Calculated properties

PdBa5N in C2/c, no. 15
functional: r2SCAN
resistivity–mean free path product along the worst axis: 104 ×10⁻¹⁶ Ω m²
spin polarization of the current: -2 %

BiAg8Ca3 in R3m, no. 160
functional: r2SCAN
resistivity–mean free path product along the worst axis: 29.9 ×10⁻¹⁶ Ω m²

Al5CuNiSr in Imm2, no. 44
functional: r2SCAN
resistivity–mean free path product along the worst axis: 19.4 ×10⁻¹⁶ Ω m²

Bi5Au2Sr5 in C2/m, no. 12
functional: r2SCAN+rVV10
resistivity–mean free path product along the worst axis: 103 ×10⁻¹⁶ Ω m²

Ga3Rh4Ge in P4/mmm, no. 123
functional: r2SCAN
resistivity–mean free path product along the worst axis: 17.8 ×10⁻¹⁶ Ω m²

GaRhNi14 in Amm2, no. 38
functional: r2SCAN
resistivity–mean free path product along the worst axis: 10.8 ×10⁻¹⁶ Ω m²
spin polarization of the current: 47 %

TaMnP in Pnma
functional: r2SCAN
resistivity–mean free path product along the worst axis: 18.1 ×10⁻¹⁶ Ω m²

ZnCoLa3 in C2/m, no. 12
functional: r2SCAN
resistivity–mean free path product along the worst axis: 39.6 ×10⁻¹⁶ Ω m²